{"formula": "In", "sg": "#194", "xc": "DFT (PBE)", "remark": "doubtful", "energy relative to the I-43m structure [meV/atom]": -5.40}
{"formula": "2H-Si", "xc": "optB86b-vdW", "energy relative to the I-43m structure [meV/atom]": -105.2}